DFT results

Compound & Space group & Theory & Average C Bader charge [e] & Average H Bader charge [e] & Average N Bader charge [e] & Average S Bader charge [e] \\
\hline
C13H18N4S & P-1 & r2SCAN+rVV10 & 0.08 & 0.04 & -0.45 & 0.03 \\